Computed values

r²SCAN run on Sr2Ru3O10 (space group P1) finished: calculated density = 4.67 g/cm^3, cohesion energy = 5.07 eV atom⁻¹
r²SCAN run on HfAs2O7 (space group C2/c) finished: calculated density = 3.84 g/cm^3, energy above the convex hull of competing phases = 13 meV per atom, cohesion energy = 5.26 eV atom⁻¹
r2SCAN+rVV10 run on Lu2SeS2 (space group C2/c) finished: calculated density = 6.70 g/cm^3, energy above the convex hull of competing phases = 25 meV per atom, cohesion energy = 5.84 eV atom⁻¹
r²SCAN run on AlIr2O6 (space group C2/m) finished: calculated density = 9.31 g/cm^3, energy above the convex hull of competing phases = -7 meV per atom, cohesion energy = 5.45 eV atom⁻¹, density of states at the Fermi level = 0.28 per eV per atom
r²SCAN run on SmCu2Si2 (space group I4/mmm) finished: calculated density = 6.92 g/cm^3, energy above the convex hull of competing phases = -89 meV per atom, density of states at the Fermi level = 0.24 per eV per atom
r²SCAN run on Li3MgScZrN4 (space group Cm) finished: calculated density = 3.79 g/cm^3, energy above the convex hull of competing phases = 49 meV per atom, cohesion energy = 4.81 eV atom⁻¹
r2SCAN+rVV10 run on Ge5As2Te8 (space group P-3m1) finished: calculated density = 6.33 g/cm^3, energy above the convex hull of competing phases = 37 meV per atom, cohesion energy = 3.11 eV atom⁻¹ [experiment: density = 6.31 g/cm³ (trigonal, X-ray density)]
r2SCAN+rVV10 run on Cs3BiO3 (space group P213) finished: calculated density = 5.71 g/cm^3, energy above the convex hull of competing phases = -106 meV per atom, cohesion energy = 3.45 eV atom⁻¹
r2SCAN+U run on KCa7YCu7F32 (space group P2) finished: calculated density = 3.93 g/cm^3, energy above the convex hull of competing phases = 36 meV per atom
r²SCAN run on W4Si8N16F (space group P6_3mc) finished: calculated density = 5.84 g/cm^3, cohesion energy = 6.22 eV atom⁻¹, density of states at the Fermi level = 0.047 per eV per atom
r²SCAN run on Mo4Zn3Al8Si (space group P4/mmm) finished: calculated density = 5.86 g/cm^3, energy above the convex hull of competing phases = 65 meV per atom, cohesion energy = 4.03 eV atom⁻¹, density of states at the Fermi level = 0.15 per eV per atom
r²SCAN run on Zr19N20 (space group I4/m) finished: calculated density = 6.98 g/cm^3, energy above the convex hull of competing phases = 8 meV per atom, cohesion energy = 7.15 eV atom⁻¹, density of states at the Fermi level = 0.31 per eV per atom
r²SCAN run on NiTaWO6 (space group P4_2nm) finished: calculated density = 8.72 g/cm^3, energy above the convex hull of competing phases = 67 meV per atom, cohesion energy = 6.50 eV atom⁻¹
r²SCAN run on Li2MgGa4Te8 (space group P1) finished: calculated density = 4.73 g/cm^3, energy above the convex hull of competing phases = 5 meV per atom, cohesion energy = 2.96 eV atom⁻¹
r²SCAN run on Ti2GaN (space group P6_3/mmc) finished: calculated density = 5.78 g/cm^3, energy above the convex hull of competing phases = -41 meV per atom, cohesion energy = 5.57 eV atom⁻¹, density of states at the Fermi level = 0.41 per eV per atom [experiment: density = 5.73 g/cm³ (hexagonal, from lattice parameters)]
r²SCAN run on La6Cu5Sb8 (space group P222_1) finished: calculated density = 7.34 g/cm^3, energy above the convex hull of competing phases = 16 meV per atom, cohesion energy = 4.32 eV atom⁻¹, density of states at the Fermi level = 0.30 per eV per atom
r2SCAN+rVV10 run on LiRh8CuIn10 (space group P4/m) finished: calculated density = 10.33 g/cm^3, energy above the convex hull of competing phases = 48 meV per atom, cohesion energy = 4.39 eV atom⁻¹, density of states at the Fermi level = 0.46 per eV per atom
r2SCAN+rVV10 run on Rb2MgSiS4 (space group I-42m) finished: calculated density = 2.94 g/cm^3, energy above the convex hull of competing phases = 49 meV per atom, cohesion energy = 3.93 eV atom⁻¹
r2SCAN+rVV10 run on SrY2Se4 (space group Pnma) finished: calculated density = 5.01 g/cm^3, energy above the convex hull of competing phases = -34 meV per atom, cohesion energy = 5.34 eV atom⁻¹ [experiment: density = 5 g/cm³ (CaFe2O4 type, X-ray density)]
r²SCAN run on NbSb3O8 (space group P-1) finished: calculated density = 6.07 g/cm^3, energy above the convex hull of competing phases = 6 meV per atom, cohesion energy = 4.93 eV atom⁻¹
r2SCAN+rVV10 run on CsPb (space group I41/acd) finished: calculated density = 6.03 g/cm^3, energy above the convex hull of competing phases = -136 meV per atom, cohesion energy = 2.34 eV atom⁻¹
r²SCAN run on TmTaO4 (space group P2/c) finished: calculated density = 9.67 g/cm^3, energy above the convex hull of competing phases = -68 meV per atom
r²SCAN run on Ti2ON (space group P63/mmc) finished: calculated density = 5.37 g/cm^3, energy above the convex hull of competing phases = 50 meV per atom, cohesion energy = 6.57 eV atom⁻¹, density of states at the Fermi level = 0.38 per eV per atom
r²SCAN run on Cu3Al10Se17 (space group C2) finished: calculated density = 4.22 g/cm^3, energy above the convex hull of competing phases = 8 meV per atom, cohesion energy = 3.90 eV atom⁻¹, density of states at the Fermi level = 0.34 per eV per atom
r2SCAN+rVV10 run on Al19O24 (space group R-3) finished: calculated density = 3.79 g/cm^3, energy above the convex hull of competing phases = 131 meV per atom, cohesion energy = 6.25 eV atom⁻¹, density of states at the Fermi level = 0.05 per eV per atom
r2SCAN+rVV10 run on Al2Te2S (space group Cc) finished: calculated density = 3.93 g/cm^3, energy above the convex hull of competing phases = 38 meV per atom, cohesion energy = 3.85 eV atom⁻¹
r²SCAN run on Ba6In2O8(O2) (space group I4/m) finished: calculated density = 5.86 g/cm^3, energy above the convex hull of competing phases = 19 meV per atom, cohesion energy = 4.94 eV atom⁻¹
r2SCAN+rVV10 run on InAlSe2 (space group C2/c) finished: calculated density = 4.75 g/cm^3, energy above the convex hull of competing phases = 42 meV per atom, cohesion energy = 3.74 eV atom⁻¹
r2SCAN+rVV10 run on CsYTe2 (space group P63/mmc) finished: calculated density = 5.11 g/cm^3, energy above the convex hull of competing phases = -89 meV per atom, cohesion energy = 4.21 eV atom⁻¹
HSE06 run on La7Cu16SnO32 (space group P1) finished: calculated density = 6.59 g/cm^3, energy above the convex hull of competing phases = 45 meV per atom
r²SCAN run on PrRhSi (space group P4/nmm) finished: calculated density = 7.09 g/cm^3, density of states at the Fermi level = 0.142 per eV per atom
r²SCAN run on Ni2Cu7Be8Sn (space group P4/nmm) finished: calculated density = 6.58 g/cm^3, energy above the convex hull of competing phases = 37 meV per atom, cohesion energy = 4.04 eV atom⁻¹, density of states at the Fermi level = 0.30 per eV per atom